DFT results

According to optB88-vdW, a gallium substitutional on tin (next to 1 Ge and 3 Si) in ordered Sn0.5Ge0.25Si0.25 (R3m, #160) (1/14 substitution) has a calculated HOMO-LUMO energy gap ΔE_HL of 0.000 eV. According to DFT-PBEsol, a carbon substitutional on nitrogen (next to 4 In and 2 Sc) in Sc2InN3 (I4/mmm, #139) (1/15 substitution) has a calculated HOMO-LUMO energy gap ΔE_HL of 0.000 eV. According to DFT-PBEsol, a neutral Ga vacancy in wurtzite GaN (P63mc) (36-atom cell) has a calculated HOMO-LUMO energy gap ΔE_HL of 0.047 eV. At the DFT-PBEsol level, ordered In0.5Ga0.5Sb (Cm, #8) shows a calculated HOMO-LUMO energy gap ΔE_HL of 0.000 eV. According to DFT-HSE06, an indium substitutional on silicon (next to 4 Si) in Si5C3 (P-43m, #215) (1/20 substitution) (remark: doubtful: the moment doesn't fit the electron count, so bands are partly filled on this k-mesh) has a calculated HOMO-LUMO energy gap ΔE_HL of 0.000 eV, a net spin magnetic moment per cell of 1.25 Bohr magnetons and a maximum spin magnetic moment on a single atom of 0.276 Bohr magnetons. At the DFT-HSE06 level, a lead substitutional on indium (next to 1 In and 3 Te) in ordered In0.75Ga0.25Te0.5Se0.5 (P3m1, #156) (1/12 substitution) shows a calculated HOMO-LUMO energy gap ΔE_HL of 0.000 eV. At the DFT (LDA) level, an aluminum substitutional on silicon in cubic SrSi2 (1/16 substitution) shows a calculated HOMO-LUMO energy gap ΔE_HL of 0.000 eV. At the DFT-PBE level, a neutral vacant phosphorus site (site 1 of 3) in Ga6P5As (Pmm2, #25) (24-site supercell) shows a calculated HOMO-LUMO energy gap ΔE_HL of 0.000 eV. According to PBE+D3(BJ), an arsenic substitutional on sulfur (site 1 of 3) in Hf2ZrS6 (P-3m1, #164) (1/24 substitution) (remark: doubtful: the moment doesn't fit the electron count, so bands are partly filled on this k-mesh) has a calculated HOMO-LUMO energy gap ΔE_HL of 0.000 eV. According to WC, a neutral vacant germanium site (site 3 of 4) in ordered Si0.5Ge0.5 (Cm, #8) (biaxial ε_∥ = -2% in (11-20) ({110} in cubic indices), 32 atoms/cell) has a calculated HOMO-LUMO energy gap ΔE_HL of 0.000 eV. According to DFT-HSE06, wolframite-type MnMoO4 has a calculated HOMO-LUMO energy gap ΔE_HL of 1.594 eV and a maximum spin magnetic moment on a single atom of 4.403 Bohr magnetons. According to DFT (LDA), a neutral tellurium-on-tungsten antisite (next to 6 S) in WSTe (P-6m2, #187) (24-site supercell) has a calculated HOMO-LUMO energy gap ΔE_HL of 0.000 eV. At the DFT-PBEsol level, LuSc3N4 (R-3m, #166) shows a calculated HOMO-LUMO energy gap ΔE_HL of 0.000 eV. At the GFN1-xTB (tight binding) level, a silicon substitutional in diamond-cubic Ge (Fd-3m, #227) (1/32 substitution) shows a calculated HOMO-LUMO energy gap ΔE_HL of 0.000 eV. At the AM05 level, an arsenic substitutional on tellurium (site 4 of 5) in Cd5ZnSeTe5 (P3m1, #156) (1/15 substitution) shows a calculated HOMO-LUMO energy gap ΔE_HL of 0.000 eV. At the PBE0@PBE level, a neutral B interstitial in w-BN (P63mc) (48-atom cell) shows a calculated HOMO-LUMO energy gap ΔE_HL of 2.505 eV, a net spin magnetic moment per cell of 1 Bohr magnetons and a maximum spin magnetic moment on a single atom of 0.151 Bohr magnetons.